Calculated properties

sapphire (Al2O3), Cl on the O site neighboring the O self-interstitial, charge 0, spin 1/2, about C1 symmetry, nucleus: Al with 7 O at 1.86 to 2.17 Å, 1.86 Å from the atom with the most spin by hybrid DFT (HSE06) (remark: this charge is never the stable one) -> ²⁷Al CQ 1.48 MHz, η 0.25, Voronoi atomic spin population ρ -0.008 electrons, s-orbital spin population in the atom's PAW sphere -0.004 electrons, p-orbital spin population in the atom's PAW sphere -0.004 electrons
AlN, Be on the Al site neighboring Hf on the Al site, charge -1, spin 1/2, about C1 symmetry, nucleus: Al with 4 N at 1.87 to 1.90 Å, 3.35 Å from the atom with the most spin by r²SCAN on HSE06 geometries -> ²⁷Al CQ 2.40 MHz, Voronoi atomic spin population ρ 0.013 electrons